DFT results

Task: estimate the r2SCAN+rVV10 result for P2O5 (Cm).
Answer: compression modulus 62 GPa
Experiment gives P2O5 (amorphous) a bulk modulus of 24.8 GPa (293 K).

Task: estimate the r2SCAN+rVV10 result for tetragonal AsTa (I41md, #109).
Answer: ΔE_f -0.66 eV atom⁻¹